Simulation summary

a-SiO2 (4.1 OH/nm²), MoO2Cl2 adsorbed on a full inhibitor layer of trimethoxy(phenyl)silane (bound by SiPh(OMe)3 + H* → SiC8H11O2* + CH4O; 2.1 per nm²), less one molecule per cell,, 10 Pa gas pressure, 1.45 nm² cell; transition-state theory on rev-vdW-DF2//r2SCAN+rVV10 (remark: not checked against measurements; one patch of a glass that a learned potential made; the reference layer relaxed to a lower form; the slab has a lower form; with estimated vibrations); common logarithm of the fraction of sites occupied by the intact molecule at equilibrium at 400 °C, disregarding reactions -7.7